polar orthorhombic (Pca21) Hf0.5Zr0.5O2 with Sr on 3.12% of the cation sites and compensating vacancies on 1.56% of the O sites (clamped to the polar phase's (001) plane at -3% biaxial strain, in its own lowest orientation, one quasi-random Zr16Hf15SrO63 cell) was studied in r2SCAN+rVV10, where its CN_eff(Sr) equals 6.2, its average bond length of Sr equals 2.435 Å, its CN_eff(Hf) equals 6.7, its average bond length of Hf equals 2.120 Å, its CN_eff(Zr) equals 6.6 and its average bond length of Zr equals 2.134 Å.
the reaction Si3H8* → SiH3SiH2* + SiH3* on Si-terminated IrSi(011) (axes b < a < c) precovered with 4.4 PF3 per nm² (slab area 1.57 × 10⁻¹⁴ cm² per cell) was studied in rev-vdW-DF2 (remark: this method missed its lab check on clean surfaces' barriers; it binds differently on the clean surface; the clean surface's value is doubtful; further bonds break past the saddle), where its difference in gas-referenced transition-state energy between the covered and clean surfaces (covered − clean) equals 1.94 eV.
Within rev-vdW-DF2//r2SCAN+rVV10, the etch step *WCl2 + *Cl → WCl3(g) (the W is an adatom, and takes Cl from the terrace) on W(110) bearing 0.9 terrace Cl per nm² (periodic surface cell, 1.13 nm² in area) (remark: not checked against measurements; a higher saddle may lie on the way; its electronic state is in doubt) is found to have a transition-state energy relative to the adsorbed products of 0.42 eV.
Ti$_{72}$N$_{18}$O$_{10}$ as a non-crystalline solid (quenched from the melt, no thermal motion) was studied in LDA + Kubo-Greenwood on PBEsol geometries (remark: the same calculation in r2SCAN missed its lab check on glasses; a learned potential made the glass), where its residual (temperature-independent) part of the resistivity equals 189 μΩ cm.
SiH2I2 adsorbed on Si-terminated PtSi(011) (axes b < a < c) precovered with 3.8 CH3 per nm² (1.58 nm² cell) was studied in rev-vdW-DF2 (remark: this method missed its lab check on clean surfaces; it binds differently on the clean surface), where its adsorption energy relative to that on the clean surface (positive = destabilized) equals 0.00 eV.
Within rev-vdW-DF2, the elementary step Rh(CH$_2$CHCH$_2$)(CO)$_2$* + O* ⟶ Rh(CO)$_2$* + CH$_2$CHCH$_2$O* on O-precovered Rh(111) at 7.9 O per nm² (slab area 1.01 × 10⁻¹⁴ cm² per cell) (remark: the barrier may be too high, as the path starts above the reactants' lowest state; the layer rearranges into a higher form than its reference, and a lower one may exist; the search may have missed a lower arrangement of the layer; the barrier may be too low, as DFT didn't follow the whole path; DFT didn't follow the whole path) is found to have a stretched Rh-C bond length in the TS geometry (bond breaking) of 2.33 Å, a carbon-oxygen distance in the activated complex (bond being formed) of 1.94 Å, a magnitude of the TS imaginary frequency with the slab atoms held fixed of 403 cm-1, a total net Bader charge of the adsorbed species in the TS geometry of 0.09 e and a zero-point energy correction to the forward activation energy of -0.03 eV.
Cu_i at the P-terminated core of the 30° Shockley partial in GaP [F$\bar{4}$3m] (Burgers vector 1/6⟨112⟩, line along ⟨110⟩, glide plane (111), core structure: glide set, with its core atoms paired along the line, one defect per 15.4 Å of line) was studied in HSE06 on r2SCAN geometries (remark: not checked against measurements; includes the potential of a charged line, which depends on the cell), where its core-site defect level (+1/-1) above bulk E$_v$ equals 0.44 eV.
A C atom (in C3H9Si; bonded to 3 H and Si; one of 3 alike) of reacted SiMe3Cl (split into C3H9Si (on F) and Cl (on Ga)) on fluorinated β-Ga2O3(010), with 2.9 terminal F and 8.7 bridging F per nm² (coverage 0.73 per nm²) was studied in HSE06 ΔSCF on r2SCAN+rVV10 geometries (remark: not checked against measurements; the surface is metastable, as it has a lower form; other products may be lower), where its C 1s photoelectron line shift in binding energy, with C coordinated to 3 H and one Si in TMCS vapor set to zero equals -0.09 eV.
The O$_\text{F}$-V$_\text{F}$ associate in alpha-CaF$_2$ (charge state -1, C_2v symmetry) was studied in RPBE at r2SCAN's lattice, where its mean separation of the defect's oxygen atom from 4 neighbouring calcium atoms equals 2.214 Å.
Ruddlesden-Popper Sr$_5$Ti$_4$O$_{13}$ with 2 Sr replaced by Ba per 2 formula units (lowest arrangement found, stress-free, space group Aea2, the ideal Ruddlesden-Popper cell's axes a ≤ b, single domain at 0 K and fixed strain) was studied in LDA (remark: the same calculation in r2SCAN+rVV10 missed its lab check; a very soft mode makes the permittivity uncertain along one axis; functionals disagree on whether it's polar; the cell is polar, so this may be a frozen ferroelectric's response), where its average total (electronic + ionic) dielectric constant equals 600, its ε$_s$ along a equals 880, its static ε$_r$ along b equals 880 and its static ε$_r$ along c equals 47.9.
the gas-phase ion-pair formation e⁻ + Mg(OH)(dmap) → Mg(OH)⁻ + dmap⁺ (rearranged) + e⁻ (dmap: 1-dimethylamino-2-propoxo) was studied in B2GP-PLYP-D3(BJ)//ωB97X-D3(BJ) (remark: not checked against measurements), where its thermochemical threshold at 0 K equals 8.11 eV.
Within DD-r2SCAN, the Fe$_\text{Ga}$-P$_\text{N}$ associate in hexagonal GaN (most stable configuration of each charge state) (remark: not checked against measurements) is found to have an Ω$_{rel}$ for q = +1 with E$_F$ at the valence-band maximum of 13.2 Å^3, a relaxation volume (charge state +1, electron reservoir at the CBM) of 19.3 Å^3, a strain derivative of the defect formation energy, dE_f/dε, for biaxial tension in the (001) plane, q = +1, E$_F$ at the VBM of -392 meV/% and a linear coefficient of E$_f$(ε) for uniaxial stress in the [100] direction, ε > 0 in tension, charge state +1, ε$_F$ at the VBM of -132 meV/%.
An O atom (bonded to 1 Ga and 3 Zn; to 1 Ga and 2 Zn without the defect; 3.13 Å from the defect) at an O vacancy with one H 2.3 Å away (charge -1; as H on metal; the missing O was bonded to 2 Ga and 1 Zn; the metals nearest to the vacant site are Ga at 1.6 Å, Ga at 1.8 Å, Zn at 2.5 Å, Zn at 2.9 Å and Zn at 3.3 Å) in amorphous ternary oxide containing gallium and zinc in a mole ratio of 1 to 5 was studied in r2SCAN (remark: not checked against measurements; a learned potential made the glass; metals trap two of the electrons, and in HSE06 such forms are almost never as stable as charge +1; without the cell's charged background, about 0.2 eV higher per unit of positive charge; with the core hole its sign may differ), where its O 1s XPS binding energy shift (initial-state approximation) referenced to the mean of all O sites in the defect-free film equals -0.19 eV and its O 1s binding energy shift in the initial-state approximation, relative to the same atom without the defect equals 0.03 eV.
The recoil ejection of Zn from the surface of ZnO(10$\bar{1}$0) (wurtzite), bare then modified, O ⟶ 2 Cl at 1.5 nm⁻² (Zn pushed directly away from the surface along its normal, 2 Zn-O and 2 Zn-Cl bonds holding it, 2.85 Å beneath the uppermost atom, 1.34 nm² cell at 0 K) was studied in r2SCAN molecular dynamics (remark: not checked against measurements; it probably comes clear as an ion, and the cost of making it neutral is counted; it probably has to squeeze past another atom; from the kinematics of one elastic head-on hit from behind, so not a sputtering threshold), where its minimum He projectile energy E$_{min}$ for the threshold recoil equals 62.0 eV, its minimum Ne projectile energy E$_{min}$ for the threshold recoil equals 18.7 eV, its minimum Ar projectile energy E$_{min}$ for the threshold recoil equals 14.3 eV, its minimum Kr projectile energy E$_{min}$ for the threshold recoil equals 13.7 eV, its minimum Xe projectile energy E$_{min}$ for the threshold recoil equals 15.2 eV and its minimum electron kinetic energy needed to reach the recoil threshold equals 309 keV.
γ-InSe:Ge (R3m) with 6.25% of In replaced by Ge (1.1 × 10^21 cm^-3) (bulk layered crystal, periodic array of neutral dopants, site beside 3 Se and 1 In (in its layer's upper half, along z), at the undoped r2SCAN+rVV10 lattice, a competing form, moved to the site beside 3 Se and 1 In (in its layer's lower half, along z), site symmetry 3m) was studied in r2SCAN+rVV10 (remark: not checked against measurements), where its energy above the most stable configuration (3m site symmetry) equals 0.01 eV, its avg. NN bond length at the Ge atom equals 2.616 Å, its smallest first-neighbour distance around germanium equals 2.546 Å, its maximum nearest-neighbor (NN) distance d$_{max}$ of Ge equals 2.826 Å and its magnitude of the Ge off-centring from the lattice site equals 0.16 Å.
Within RPBE on r2SCAN+rVV10 geometries, one Cr atom on free-standing pristine graphene, at 4% biaxial tension (remark: not checked against measurements; assumes that the spin changes freely) is found to have a permeation barrier across the sheet, referenced to the lowest-energy site of 6.41 eV.
Within r2SCAN, Ba on Hf's site next to interstitial Cu in monoclinic HfO2 [P21/c] (in its lowest form at each charge) (remark: not checked against measurements) is found to have a lowest diagonal component of the elastic dipole tensor in its principal axes, for charge state -1 and a Fermi level at the valence band edge (positive if it swells the crystal) of 19.6 eV, a middle principal elastic dipole moment at charge -1, Fermi level at VBM (sign convention: positive expands the crystal) of 31.7 eV and a highest principal component of the elastic dipole tensor, P$_{max}$ (charge state -1, Fermi level at the valence band maximum, positive for expansion of the host) of 43.0 eV.
Within RPBE//rev-vdW-DF2, the reaction Co(tmeda)Cl2* → CoCl2* + tmeda* on Co/Si-terminated CoSi(100) precovered with 6.4 Cl per nm² (1.56 nm² cell, tmeda: tetramethylethylenediamine) (remark: the barrier may be far too high, as the path may not begin at the reactant's lowest pose; only an estimate, as no saddle converged; the reactant is unbound in this method, so this means little) is found to have an activation barrier relative to the adsorbed reactant of 0.87 eV.
the reaction C2H2* → CHC* + H* on Sc/Si-terminated ScSi(010) (axes c < a < b) was studied in rev-vdW-DF2 (remark: this method missed its lab check), where its activation barrier relative to the adsorbed reactant equals 0.97 eV and its transition-state level on the energy profile, with the gas-phase reactant as zero equals -1.13 eV.
Within r2SCAN+rVV10, GaN in the NaCl (B1) structure containing 8.33% beryllium and 8.33% titanium on the metal sites (zero stress, one Ga$_{40}$Be$_4$Ti$_4$N$_{48}$ special quasirandom structure (SQS)) is found to have a volume per cation of 18.63 Å^3.
a two-dimensional NbOCl$_2$ monolayer with the NbOI$_2$-type lattice (under -1% biaxial strain, relaxed from a polar initial structure) was studied in r2SCAN (remark: not checked against measurements), where its valence-band maximum (VBM) vs. vacuum above the slab equals -6.313 eV and its E$_{CBM}$ w.r.t. the vacuum above the top surface equals -5.241 eV.
gaseous MgCp(SiMe3) (name: (cyclopentadienyl)(trimethylsilyl)magnesium) was studied in binary-encounter-Bethe (BEB) theory on G0W0 levels//ωB97X-D3(BJ) (remark: not checked against measurements), where its total ionization cross section at an incident electron energy of 70 eV equals 29.0 Å², its total ionization cross section at an incident electron energy of 100 eV equals 27.4 Å², its total ionization cross section at an incident electron energy of 200 eV equals 21.0 Å², its total ionization cross section at an incident electron energy of 500 eV equals 11.9 Å² and its total ionization cross section at an incident electron energy of 1000 eV equals 7.15 Å².
The La$_\text{Zr}$-Y$_\text{Hf}$ associate in ordered Hf$_{0.5}$Zr$_{0.5}$O$_2$ [Pc] (polar orthorhombic phase, Hf and Zr in alternate (001) planes, charge -1, spin 1/2, about C1 symmetry, nucleus: O with 1 O at 2.08 Å, 2 Hf at 2.19 to 2.34 Å and 2 Zr at 2.21 to 2.27 Å, 2.08 Å from the atom with the most spin) was studied in HSE06 (remark: this charge is never the stable one), where its ¹⁷O A$_{iso}$ equals -71.1 MHz, its A$_{dip}$(¹⁷O) (A∥ = A$_{iso}$ + 2A_dip) equals -64.7 MHz, its quadrupolar coupling constant χ of oxygen-17 equals -6.32 MHz, its quadrupole asymmetry parameter equals 0.22, its Voronoi spin population of the atom equals 0.395 electrons and its N$_s$↑ − N$_s$↓ in the atom's PAW sphere equals 0.011 electrons.
V$_\text{C}$ in beta-SiC (spin state with total moment 1 μB for defect charge +1 and 0 μB for defect charge 0) was studied in HSE06, where its ΔQ in the one-dimensional configuration coordinate diagram (+1/0) equals 1.90 amu^½ Å and its largest single-atom relaxation between charge states +1 and 0 equals 0.16 Å.
Within r2SCAN ΔSCF on r2SCAN+rVV10 geometries, an N atom (bonded to 2 C and Ta; one of 4 alike) of intact adsorbed Ta(NMe2)5 on OH-terminated amorphous Al$_2$O$_3$ (7.2 OH nm⁻²) (coverage 0.45 × 10¹⁴ cm⁻²) (remark: not checked against measurements; one small patch, and a learned potential made the glass; the surface is metastable, as it has a lower form; partly dissociated, with a bond stretched by over 18%; at best metastable, as a reacted form is lower; a bond of the surface opens) is found to have a N 1s BE shift, ref. N bonded to 2 C and Ta in gaseous Ta(NMe2)5, averaged over 5 such atoms of -0.47 eV, an initial-state N 1s binding energy shift vs. N bonded to 2 C and Ta in gas-phase Ta(NMe2)5, mean of 5 such atoms of 0.28 eV and a ΔBE_FS(N 1s) vs. N bonded to 2 C and Ta in gas-phase Ta(N(CH3)2)5, averaged over 5 such atoms of -0.75 eV.
O at an interstitial site near the interface between (11$\bar{2}$0)-oriented 4H-SiC and its SiO$_2$ overlayer (on the a-SiO$_2$ side, 0.8 Å from interface 1, bonds to Si: 2 at charge 0, 2 at charge -2) was studied in HSE06 (remark: one site in one model; the defect moves or rebonds away from this site), where its M$_{tot}$ (spin) for charge state 0 equals 0.00 Bohr magnetons, its distance from the O atom to its nearest bonded neighbor, Si, in the 0 charge state equals 1.604 Å and its Q(O) from IAO analysis, charge state 0 equals -0.89 e.
Within RPBE on rescaled r2SCAN geometries, a free-standing 1.1 nm thick (100) film of AuAl2 [Fm-3m] (7 atomic layers, both faces Al-terminated) is found to have a N(E$_F$) of 0.396 states/(eV atom).
Within r2SCAN+rVV10, one CO molecule in amorphous SiOCN (hydrogen content 11 at.%, cell composition Si$_{40}$O$_{40}$N$_{18}$C$_{10}$H$_{14}$) (at one cell's bottleneck, in a ring of 8 Si, 2 C, 1 N and 5 O atoms, centred 1.94 Å from the nearest atom of the undisturbed glass, closest contact C to H 2.32 Å, at the transition state) (remark: the glass is a bond-switching model; for the intact gas, which may also react with the glass) is found to have a highest harmonic eigenfrequency of the guest with the glass immobilised of 2110 cm-1, a 2nd highest harmonic frequency from the guest-only partial Hessian of 310 cm-1, a 3rd highest harmonic frequency of the guest (host atoms fixed) of 280 cm-1, a guest harm. vib. freq. (4th highest, glass fixed) of 190 cm-1 and a guest harm. vib. freq. (5th highest, glass fixed) of 140 cm-1.
Vacancy-assisted Ca migration in TaN [P$\bar{6}$m2] (Ta-site substitutional–vacancy pair, vacancy also on the Ta site) was studied in optB86b-vdW on r2SCAN geometries (remark: not checked against measurements; a structure wasn't relaxed in its final electronic state; activation energies built on it missed their lab check), where its migration energy in the (001) plane equals 3.80 eV, its upper bound on the migration barrier for three-dimensional diffusion equals 4.14 eV and its highest saddle-point energy for solute jumps, relative to the most stable solute–vacancy pair equals 1.10 eV.
Within r2SCAN+rVV10, CoCp2 adsorbed on bare Al(111) (coverage 0.91 per nm², intact) (remark: this method missed its lab check) is found to have an adsorption energy, negative when adsorption is favourable of -0.72 eV.
gadolinium-doped Hf$_{0.5}$Zr$_{0.5}$O$_2$ in the polar Pca2_1 phase, Gd on 12.5% of cation sites with compensating V_O on 3.12% of O sites ((001) layer under equibiaxial strain of -2%, one Hf$_{14}$Zr$_{14}$Gd$_4$O$_{62}$ special quasi-random cell, domain-wall-free switching through Pbcm with oxygen displaced across the cation layers) was studied in HSE06 on r2SCAN+rVV10 geometries (remark: not checked against measurements), where its polarization reversal barrier equals 194.3 meV per formula unit.
A C atom (in C2H5; bonded to 3 H and C) of the adsorbed product of the step ZnEt* → Zn* + Et* (earlier: ZnEt2 dissociates at its bond to Et) on bare monoclinic ZrO2(-111) (coverage 0.75 per nm²) was studied in r2SCAN on r2SCAN+rVV10 geometries (remark: the product may have lower forms), where its ground-state QTAIM charge of C equals -0.02 e, its final-state partial charge on C from Bader analysis, including the charge of the core hole equals -1.08 e and its screening electrons gained by the adsorbate with the core hole (Bader count, which overstates charge transfer) equals 0.20.